Simulation summary

According to HSE06 (partly with r2SCAN force constants) + T-matrix and Boltzmann transport, Ru_Si in 4H-SiC (4H polytype, hexagonal (h) Si site, neutral, 1e20 defects/cm³, averaged over directions) (remark: the same calculation in r2SCAN missed its lab check; from a small supercell, whose images affect the defect strongly) has a phonon thermal conductivity at 300 K with the defect's mass mismatch but unchanged force constants of 194 W m⁻¹ K⁻¹ and a phonon thermal conductivity at 300 K with defect-induced force-constant changes but no mass difference of 328 W m⁻¹ K⁻¹.